DFT results

Within r²SCAN+SOC, monoclinic YAuTe₂ (space group Cm) is found to have an energy separation between the VBM and the split-off band of 0.49 eV, a valence-band spin splitting of 47 meV, a linear spin-splitting coefficient for holes of 0.30 eV Å and a conduction-band spin splitting Δc of 4 meV. Within r²SCAN+SOC, GaGeSe (space group R-3m) is found to have an energy separation between the VBM and the split-off band of 0.24 eV, a valence-band spin splitting of 0.00 meV, a linear spin-splitting coefficient for holes of 0.00 eV Å, a conduction-band spin splitting Δc of 0.00 meV and a coefficient α of the linear-in-k spin splitting in the conduction band of 0.00 eV Å. cubic ZrAuIn (space group F4̄3m) was studied in r²SCAN+SOC, where its energy separation between the VBM and the split-off band equals 0.52 eV, its valence-band spin splitting equals 0.00 meV, its conduction-band spin splitting Δc equals 15 meV and its coefficient α of the linear-in-k spin splitting in the conduction band equals 0.40 eV Å. Within r²SCAN+SOC, Ba2SeCl2 (space group P-3m1) is found to have an energy separation between the VBM and the split-off band of 0.32 eV, a valence-band spin splitting of 0.00 meV, a linear spin-splitting coefficient for holes of 0.00 eV Å, a conduction-band spin splitting Δc of 0.00 meV and a coefficient α of the linear-in-k spin splitting in the conduction band of 0.00 eV Å. Within r²SCAN+SOC, monoclinic Na₂ZrSe₃ (space group C2/m) is found to have an energy separation between the VBM and the split-off band of 0.41 eV, a valence-band spin splitting of 0.00 meV, a linear spin-splitting coefficient for holes of 0.00 eV Å, a conduction-band spin splitting Δc of 0.00 meV and a coefficient α of the linear-in-k spin splitting in the conduction band of 0.00 eV Å. Within r²SCAN+SOC, orthorhombic Li₂Ba₄Cd₃As₆ (space group Cmcm) is found to have an energy separation between the VBM and the split-off band of 0.12 eV, a valence-band spin splitting of 0.00 meV, a linear spin-splitting coefficient for holes of 0.00 eV Å, a conduction-band spin splitting Δc of 0.00 meV and a coefficient α of the linear-in-k spin splitting in the conduction band of 0.00 eV Å. Within r²SCAN+SOC, rhombohedral Li₃Sc₃TiSe₈ (space group R3̄m) is found to have an energy separation between the VBM and the split-off band of 0.43 eV, a valence-band spin splitting of 0.00 meV, a linear spin-splitting coefficient for holes of 0.00 eV Å, a conduction-band spin splitting Δc of 0.00 meV and a coefficient α of the linear-in-k spin splitting in the conduction band of 0.00 eV Å. Within r²SCAN+SOC, BaLaCuSe3 (space group Cmcm) is found to have an energy separation between the VBM and the split-off band of 0.16 eV, a valence-band spin splitting of 0.00 meV, a linear spin-splitting coefficient for holes of 0.00 eV Å, a conduction-band spin splitting Δc of 0.00 meV and a coefficient α of the linear-in-k spin splitting in the conduction band of 0.00 eV Å. Within r²SCAN+SOC, cubic Zn₂TiO₄ (space group Fd3̄m) is found to have an energy separation between the VBM and the split-off band of 0.007 eV, a valence-band spin splitting of 0.00 meV, a linear spin-splitting coefficient for holes of 0.00 eV Å, a conduction-band spin splitting Δc of 0.00 meV and a coefficient α of the linear-in-k spin splitting in the conduction band of 0.00 eV Å. Within r²SCAN+SOC, luzonite-type InGa₃P₄ is found to have an energy separation between the VBM and the split-off band of 0.096 eV, a valence-band spin splitting of 0.00 meV and a conduction-band spin splitting Δc of 0.00 meV. Within r²SCAN+SOC, HgGa2SeS3 (space group P1) is found to have an energy separation between the VBM and the split-off band of 0.15 eV, a valence-band spin splitting of 0.00 meV, a linear spin-splitting coefficient for holes of 0.20 eV Å, a conduction-band spin splitting Δc of 0.00 meV and a coefficient α of the linear-in-k spin splitting in the conduction band of 0.16 eV Å. Within r²SCAN+SOC, SrCa2SbN (space group P4/mmm) is found to have an energy separation between the VBM and the split-off band of 0.27 eV, a valence-band spin splitting of 0.00 meV, a linear spin-splitting coefficient for holes of 0.00 eV Å, a conduction-band spin splitting Δc of 0.00 meV and a coefficient α of the linear-in-k spin splitting in the conduction band of 0.00 eV Å. Within r²SCAN+SOC, orthorhombic BaSrCdAsP (space group Cmc2₁) is found to have an energy separation between the VBM and the split-off band of 0.14 eV, a valence-band spin splitting of 0.00 meV, a linear spin-splitting coefficient for holes of 0.23 eV Å and a conduction-band spin splitting Δc of 0.00 meV. half-Heusler LiAlSn was studied in r²SCAN+SOC, where its energy separation between the VBM and the split-off band equals 0.50 eV, its valence-band spin splitting equals 0.00 meV and its conduction-band spin splitting Δc equals 0.00 meV. Within r²SCAN+SOC, orthorhombic Sc₂S₃ (space group Pnma) is found to have an energy separation between the VBM and the split-off band of 0.083 eV, a valence-band spin splitting of 0.00 meV, a linear spin-splitting coefficient for holes of 0.00 eV Å, a conduction-band spin splitting Δc of 0.00 meV and a coefficient α of the linear-in-k spin splitting in the conduction band of 0.00 eV Å. rhombohedral CdSe (space group R3m) was studied in r²SCAN+SOC, where its energy separation between the VBM and the split-off band equals 0.35 eV, its valence-band spin splitting equals 0.00 meV and its conduction-band spin splitting Δc equals 0.00 meV. Within r²SCAN+SOC, cubic Ag₃NbTe₄ (space group P4̄3m) is found to have an energy separation between the VBM and the split-off band of 0.30 eV, a valence-band spin splitting of 4 meV and a conduction-band spin splitting Δc of 0.00 meV. LiScSeS (space group R3m) was studied in r²SCAN+SOC, where its energy separation between the VBM and the split-off band equals 0.30 eV, its valence-band spin splitting equals 0.00 meV and its conduction-band spin splitting Δc equals 0.00 meV. Within r²SCAN+SOC, cubic TiTcCoGe (space group F4̄3m) is found to have an energy separation between the VBM and the split-off band of 0.039 eV, a valence-band spin splitting of 0.00 meV and a conduction-band spin splitting Δc of 0.00 meV. Within r²SCAN+SOC, tetragonal Zn₃BeS₄ (space group I4̄2m) is found to have an energy separation between the VBM and the split-off band of 0.064 eV, a valence-band spin splitting of 0.00 meV and a conduction-band spin splitting Δc of 0.00 meV. half-Heusler TiCoAs was studied in r²SCAN+SOC, where its energy separation between the VBM and the split-off band equals 0.050 eV, its valence-band spin splitting equals 0.00 meV, its conduction-band spin splitting Δc equals 0.00 meV and its coefficient α of the linear-in-k spin splitting in the conduction band equals 0.06 eV Å. Within r²SCAN+SOC, rhombohedral LiZn₄As₃ (space group R3̄m) is found to have an energy separation between the VBM and the split-off band of 0.27 eV, a valence-band spin splitting of 0.00 meV, a linear spin-splitting coefficient for holes of 0.00 eV Å, a conduction-band spin splitting Δc of 0.00 meV and a coefficient α of the linear-in-k spin splitting in the conduction band of 0.00 eV Å. Within r²SCAN+SOC, orthorhombic Sr₂CdAsP (space group Cmc2₁) is found to have an energy separation between the VBM and the split-off band of 0.14 eV, a valence-band spin splitting of 0.00 meV, a linear spin-splitting coefficient for holes of 0.14 eV Å, a conduction-band spin splitting Δc of 0.00 meV and a coefficient α of the linear-in-k spin splitting in the conduction band of 0.08 eV Å. Within r²SCAN+SOC, Na2ZrSeS2 (space group C2/m) is found to have an energy separation between the VBM and the split-off band of 0.24 eV, a valence-band spin splitting of 0.00 meV, a linear spin-splitting coefficient for holes of 0.00 eV Å, a conduction-band spin splitting Δc of 0.00 meV and a coefficient α of the linear-in-k spin splitting in the conduction band of 0.00 eV Å.